Formula, Symmetry, Case, Theory, Result
tetragonal Al2Pt4TiSc, P4/mmm, -, r2SCAN+rVV10, formation energy per atom -1.10 eV per atom
H2InCl5, P1, -, HSE06+BSE, E_B of the lowest-lying direct exciton 1.740 eV; energy of the first bright exciton 3.183 eV; refractive index at λ = 589 nm from the Bethe–Salpeter equation 1.847
GdCo3Pt2, P6/mmm, -, PBEsol, atomic volume 15.3 Å^3/atom
rhombohedral Al2ScRhS6, R-3, -, vdW-DF2, second-order elastic constant C33 104.9 GPa; second-order elastic constant C44 38.65 GPa; Γ-point frequency of the computational cell's topmost phonon branch 348.3 1/cm; energy relative to the composition-weighted average of RhAl3S6 and RhSc3S6 in their R-3 forms 23.04 meV atom⁻¹; Poisson's ratio (Voigt–Reuss–Hill average) 0.255; longitudinal wave velocity of the polycrystalline aggregate 6.117 km s⁻¹
rhombohedral Al3InAs2Sb2, R3m, at 3 GPa, DD-PBE0, computed direct band gap 1.123 eV
FrCs3Br4, Cmmm, -, PET-MAD-S 1.6 (machine-learned potential), formation energy per atom -2.08 eV per atom
monoclinic CdPb2O2ICl, Cm, -, optPBE-vdW, atomic volume 25.3 Å^3/atom
monoclinic Al3PAsSb, Cm, at 1 GPa, PET-OMAD-S (machine-learned potential), atomic volume 23.5 Å^3/atom
trigonal Ga2In3ScN6, P3m1, -, TASK, computed direct band gap 1.649 eV
tetragonal Cu4Sb, I4/m, -, r2SCAN, atomic volume 13.8 Å^3/atom
monoclinic GaInSc2N4, P2/m, +0.8% biaxial strain parallel to (001), vdW-DF3-opt2, computed band-gap energy 1.47 eV
tetragonal Pd2LaB2C, I4/mmm, -, PBEsol, product of resistivity and electron mean free path along the c direction 16.54 10⁻¹⁶ Ω m²
tetragonal Mg2NaKP2, P4mm, -, r2SCAN+D3(BJ), one-third of the trace of the high-frequency dielectric tensor 5.678; long-wavelength index of refraction (isotropic average) 2.383; birefringence Δn (n_e − n_o) -0.198
trigonal Ca3S2Te, P-3m1, -0.75% biaxial strain parallel to (0001), r2SCAN+D4, computed band-gap energy 1.51 eV
orthorhombic Hg2BeSe2Te, Imm2, -, PET-OMat-S (machine-learned potential), Voigt–Reuss–Hill shear modulus 19.92 GPa; VRH-averaged elastic modulus E 52.14 GPa; Poisson's ratio (Voigt–Reuss–Hill average) 0.309; longitudinal wave velocity of the polycrystalline aggregate 3.206 km s⁻¹; polycrystalline transverse sound velocity 1.687 km s⁻¹; Debye temperature Θ_D from the average sound velocity 186.1 K
trigonal La2SrSe3, P-3m1, -, LDA, computed band-gap energy 0.00 eV